formula; symmetry; system; functional; remark; isotropic ²⁹Si hyperfine coupling a [MHz]; axial ²⁹Si hyperfine coupling b (A∥ = a + 2b) [MHz]
4H-silicon carbide; P63mc; nearest-neighbor Mg_Si–Ti_Si pair, 4H polytype, charge 0, spin 1, on the quasi-cubic site of Si and the quasi-cubic site of Si, about C1 symmetry, nucleus: Si with 4 C at 1.85 to 1.88 Å, 1.85 Å from the atom with the most spin; PBEsol on HSE06 geometries; "the ground state is unsure; the isotropic part lacks core polarization"; 9.04; 0.27